| crystal | symmetry | theory | result |
|---|---|---|---|
| Br₈Na₃NiTl₃ | R-3m, #166 | r²SCAN+U+rVV10 | atomic volume 31 Å³/atom |
| Mg4SiTe6 | Cc | r²SCAN+rVV10 | conduction-band effective mass 0.28 m_0 |